hexagonal Cu6PtCo [#187] by EAM (force field) => shear modulus (VRH average) 54.42 GPa, E_Hill 145.2 GPa, stiffness matrix element C11 234.1 GPa, stiffness matrix element C12 129.1 GPa, stiffness matrix element C13 80.57 GPa, stiffness matrix element C33 261.2 GPa
tetragonal sodium hexafluorotantalate [#132] by r²SCAN => shear modulus (VRH average) 6.02 GPa, E_Hill 16.97 GPa, stiffness matrix element C11 56.00 GPa, stiffness matrix element C12 23.58 GPa, stiffness matrix element C13 19.69 GPa
rhombohedral SnCd4S4Te [#160] by MACE-MPA-0 (machine-learned potential) => shear modulus (VRH average) 20.54 GPa, E_Hill 55.14 GPa, stiffness matrix element C11 80.99 GPa, stiffness matrix element C12 48.26 GPa, stiffness matrix element C13 44.46 GPa, stiffness matrix element C33 88.06 GPa
trigonal Cu4Co3Ta3 [#156] by EAM (force field) => shear modulus (VRH average) 27.96 GPa, E_Hill 78.78 GPa, stiffness matrix element C11 188.8 GPa, stiffness matrix element C12 168.9 GPa, stiffness matrix element C13 86.34 GPa, stiffness matrix element C33 235.1 GPa